First-principles data

compound, space group, theory, result
Ba3Zn2Sn2, C2/m, DFT (r2SCAN), CIE 1976 lightness 73; color coordinate a* -3; b* 5; CIELAB chroma C* 6
tetragonal RbCrF3 perovskite, I4/mcm, r2SCAN+U, E_hull 34 meV atom⁻¹; density 4.21 g/cm^3
CuMoC2O4NH5, P-1, DFT (r2SCAN), pressure coefficient of the band gap dE_g/dP -45.6 meV/GPa; computed change in band gap per unit volumetric strain 1.06 eV; computed direct-gap volume deformation potential aV 0.19 eV; logarithmic volume derivative of the magnetic moment -0.01; K 23.3 GPa
Cs2CrSe3, "Cmcm, No. 63", r2SCAN+rVV10, μ_0M_s 0.12 T; spin polarization P at the Fermi energy 100 %
Ca2ZrMoO6, "P-1, No. 2", r2SCAN+U, elastic tensor component C45 3.3 GPa; elastic tensor component C46 -4.9 GPa; elastic tensor component C56 5.7 GPa
Ba6BiSb2As, "P21/c, No. 14", r2SCAN+rVV10, Ba 5p orbital occupancy per atom 6.0; centroid of the occupied Ba 5p PDOS (E_VBM = 0) -13.32 eV; Bi 6s orbital occupancy per atom 1.8; centroid of the occupied Bi 6s PDOS (E_VBM = 0) -9.13 eV; Bi 6p orbital occupancy per atom 5.0; centroid of the occupied Bi 6p PDOS (E_VBM = 0) -0.57 eV
AlZr4N2S, "P-6m2, No. 187", DFT (r2SCAN), S 3p orbital occupancy per atom 4.5; occupied S 3p band center relative to the Fermi level -5.63 eV
Mg2GaSbO6, "R3, No. 146", DFT (r2SCAN), Ga 4s orbital occupancy per atom 0.5; centroid of the occupied Ga 4s PDOS (E_VBM = 0) -5.53 eV; Ga 4p orbital occupancy per atom 0.8; centroid of the occupied Ga 4p PDOS (E_VBM = 0) -3.44 eV; Sb 5s orbital occupancy per atom 0.7; centroid of the occupied Sb 5s PDOS (E_VBM = 0) -7.53 eV
La2Ni3ZnGa4, "P-4m2, No. 115", DFT (r2SCAN), interband part of Im ε(ω) at a photon energy of 3 eV 12; interband part of Im ε(ω) at a photon energy of 5 eV 7.3
La8RhAu5, I-4, DFT (r2SCAN), La 5d partial density of states at the Fermi level per eV per La atom 1.54; La 4f partial density of states at the Fermi level per eV per La atom 0.16; Rh 4d partial density of states at the Fermi level per eV per Rh atom 0.24; Au 5d partial density of states at the Fermi level per eV per Au atom 0.087
NaAgNpSe3, "Cmcm, No. 63", hybrid DFT (HSE06), computed lowest direct bandgap 1.88 eV
delafossite AgCoO2, R-3m, r2SCAN+U, m*_DOS (electrons) 2.3 m_0; effective DOS Nc (T = 300 K) 8.9e+19 cm⁻³; energy of the next conduction band above the lowest one 1.61 eV; hole effective mass mh* 2.5 m_0; hole density-of-states effective mass 13 m_0; NV (300 K) 1.2e+21 cm⁻³
CrRh2Al8, "Immm, No. 71", DFT (r2SCAN), shear modulus G 81.5 GPa; modulus of elasticity 202 GPa; Poisson ratio 0.24; density 4.86 g/cm^3; K 127 GPa; AU 0.68
Cr3Mn3P2, C2, DFT (r2SCAN), logarithmic volume derivative of the magnetic moment 1.32; K 74.6 GPa
MgAl2Se4, "I-42m, No. 121", r2SCAN+rVV10 shifted to the HSE06 gap, direct-transition absorption onset at α = 1 × 10⁴ cm⁻¹ 3.27 eV; computed excess of the optical onset over the energy gap 0.15 eV; direct-transition absorption onset at α = 10 × 10⁴ cm⁻¹ 4.57 eV; α at 589 nm (direct transitions only) 0.00 per μm; ideal solar cell efficiency for a 0.5 μm thick absorber with direct absorption only 2.2 %
WFeP8, P-31c, DFT (r2SCAN), solar absorptance αs (opaque) 53 %; visible light transmittance of a 10 nm film 24 %; hyperbolic spectral bandwidth Δ(ħω) 0.00 eV; avg. Im ε_inter for λ from 800 to 2500 nm 13
AgZnNiF6, "C2/c, No. 15", r2SCAN+U, elastic tensor component C44 31.0 GPa; elastic tensor component C55 29.5 GPa; elastic tensor component C66 30.2 GPa; elastic tensor component C15 10.9 GPa; elastic tensor component C25 -0.9 GPa; elastic tensor component C35 9.1 GPa
LaIrGeSi, "Cmcm, No. 63", hybrid DFT (HSE06), computed band gap Eg 0.0 eV
Mg6Pt5Cu, "P2/m, No. 10", DFT (r2SCAN), elastic tensor component C46 14.6 GPa
CdAlRhS4, "P4122, No. 91", DFT (r2SCAN), computed band gap Eg 1.8 eV
Zr2IrPt, "Amm2, No. 38", DFT (r2SCAN), Fermi-level density of states 0.74 per eV per atom
Sr8Ru3N8, "C2/m, No. 12", DFT (r2SCAN), shear modulus G 34.9 GPa; modulus of elasticity 89.5 GPa; Poisson ratio 0.28; density 5.04 g/cm^3; K 66.9 GPa; AU 0.40
C12H12N2O4S2, "C2/c, No. 15", r2SCAN+rVV10, N-site Vzz -6.42 ×10²¹ V/m²; EFG asymmetry parameter η at the N site 0.57; N NQCC (absolute value) 3.17 MHz; highest nuclear quadrupole resonance frequency of nitrogen 2.83 MHz; S-site Vzz -20.9 ×10²¹ V/m²; EFG asymmetry parameter η at the S site 0.72
RbGd2CuSeS3, "Cmcm, No. 63", DFT (r2SCAN), centroid of the occupied Cu 3d PDOS (E_VBM = 0) -1.83 eV; Se 4p orbital occupancy per atom 4.9; centroid of the occupied Se 4p PDOS (E_VBM = 0) -2.65 eV; S 3p orbital occupancy per atom 4.8; centroid of the occupied S 3p PDOS (E_VBM = 0) -2.98 eV